Computed values

Ru6 Ta1 Ti5 (Immm); r2SCAN; calculated energy gap including spin-orbit interaction: 0.00 eV
Nb1 Sn2 Ta1 Te4 (P-6m2); r2SCAN+rVV10; calculated energy gap including spin-orbit interaction: 0.00 eV
B2 Ir2 La1 N2 Y1 (P4mm); r2SCAN; calculated energy gap including spin-orbit interaction: 0.00 eV
Y5IrAu2 (Pbam); r2SCAN; calculated energy gap including spin-orbit interaction: 0.00 eV